DFT results

α-AlF3(01-12) (CN = 5 site), reaction Al* + 3 F* + 2 SiH4(g) → Al vacancy + AlH2F(g) + 2 SiH3F(g) at a top Al atom (originally bonded to 5 F), 1.92 nm² cell by rev-vdW-DF2//r2SCAN+rVV10 (remark: r2SCAN+rVV10 missed its lab check on which materials etch) → ΔE_overall per atom removed 5.84 eV
α-Al2O3(0001) slab with a fluorinated surface holding 15.3 F per nm², reaction Al* + 3 F* + HCl(g) → Al vacancy + AlF2Cl(g) + HF(g) at a top Al atom (originally bonded to 3 O and 3 F), 1.37 nm² cell by RPBE//r2SCAN+rVV10 (remark: r2SCAN+rVV10 missed its lab check on which materials etch) → ΔE_overall per atom removed 2.64 eV
solid HfF4 in C2/c, etch reaction HfF4(s) + HCOOH(g) → HfF3(HCOO)(g) + HF(g) by RPBE//r2SCAN+rVV10 (remark: only r2SCAN+rVV10 has a lab check's verdict) → ΔE_overall per atom removed 0.89 eV
fluorinated m-HfO2(-111) with 18.3 F/nm², reaction Hf* + 4 F* + Hhfac(g) → Hf vacancy + HfF3(hfac)(g) + HF(g) at a top Hf atom (originally bonded to already come out onto the surface, 6.3 Å from its site, and has 6 F), in a rebuilt form of the surface, 1.31 nm² cell by rev-vdW-DF2//r2SCAN+rVV10 (remark: r2SCAN+rVV10 missed its lab check on which materials etch; the surface has many rebuilt forms, and lower ones may exist; the surface is metastable, as it has a lower form) → ΔE_overall per atom removed 2.23 eV
HfF4(100), reaction Hf* + 4 F* + 2 HCl(g) → Hf vacancy + HfF2Cl2(g) + 2 HF(g) at a top Hf atom (originally bonded to 6 F), 1.52 nm² cell by r2SCAN+rVV10 (remark: this method missed its lab check on which materials etch) → ΔE_overall per atom removed 4.01 eV
solid Ga2O3 in C2/m, etch reaction 1/2 Ga2O3(s) + 3 HCl(g) + PMe3(g) → GaCl3(PMe3)(g) + 1.5 H2O(g) by HSE06-D3(BJ)//r2SCAN+rVV10 (remark: only r2SCAN+rVV10 has a lab check's verdict) → ΔE_overall per atom removed -1.80 eV